Computed values

| Compound | Case | Theory | Shortest F-Cu distance [Å] | Bader charge of the F solute [e] | Expansion normal to the boundary, relative to the clean one [Å] |
|---|---|---|---|---|---|
| fcc Cu Σ7(321)[-111] symmetric tilt GB with F solute | taking the place of copper atoms, 4.18 solute atoms per square nanometre | r2SCAN | 2.10 | -0.77 | -0.11 |